First-principles data

* Cs<sub>2</sub>TaOCl<sub>5</sub> (space group I4mm), neutral V<sub>Cl</sub> (site 2 of 2), 36-atom supercell: WC (remark: doubtful: the moment doesn't fit the electron count, so bands are partly filled on this k-mesh) net magnetic moment of the simulation cell (spin only) 0.700 μ_B, largest single-site spin moment (m<sub>max</sub>) 0.418 μ_B
* HfSnS<sub>4</sub> (space group Imma): PET-MAD-S 1.6 (machine-learned potential) incompressibility 44 GPa
* ordered ZrIn<sub>0.5</sub>Al<sub>0.5</sub>(100) surface (space group I-4m2), d<sub>slab</sub> = 6.2 Å: r2SCAN+D3(BJ)-ATM WF 3.80 eV
* LaIrCoO<sub>6</sub> (space group P312): GGA-PBEsol N(E) within ~0.2 eV of E<sub>F</sub> 0.501 states/eV per atom, DOS spin polarization near E<sub>F</sub> 8.26 %, Hill shear modulus 48.52 GPa, polycrystalline Young's modulus (Hill) 131.6 GPa, single-crystal elastic constant C11 249.6 GPa, single-crystal elastic constant C12 145.4 GPa
* YAgSe<sub>2</sub> (space group P2<sub>1</sub>2<sub>1</sub>2<sub>1</sub>): PET-OMat-S (machine-learned potential) cell volume per atom 25.1 Å³/atom
* Cr3Pd2 (space group I4/mmm), (110) surface, 3.9 Å film: MS-B86bl (remark: doubtful: the cells may be in different spin or electronic states, so their differences needn't come from the stated change) WF 4.74 eV
* LaWB<sub>4</sub> (space group Cmmm): HSE (remark: doubtful: it includes the strain energy of another functional's geometry) heat of formation -0.50 eV atom⁻¹
* Nb<sub>2</sub>CoAl<sub>3</sub>(10-10) surface (space group P6<sub>3</sub>/mmc), d<sub>slab</sub> = 13.3 Å: optB86b-vdW N(E) within ~0.2 eV of E<sub>F</sub> 0.647 states/eV per atom
* ordered SnSSe<sub>0.75</sub>Te<sub>0.25</sub> (space group Cm), Bi<sub>Sn</sub> (site 3 of 3), substituted fraction x = 1/8: LDA calculated highest occupied to lowest unoccupied eigenvalue gap 0.000 eV
* Ra<sub>2</sub>CuPoO<sub>6</sub> (space group Fm-3m), neutral V<sub>Cu</sub>, pure-element reservoirs, 40-atom supercell: GGA-PBEsol (remark: doubtful) defect formation enthalpy ΔH<sub>f</sub> 3.37 eV
* NbSiSb(100) surface (space group P4/nmm), d<sub>slab</sub> = 5.4 Å: MACE-MPA-0 (machine-learned potential) surface energy σ 1.42 J m-2
* Nb<sub>4</sub>Ag<sub>3</sub> (space group P6/mmm): SOGGA11 cell volume per atom 18.1 Å³/atom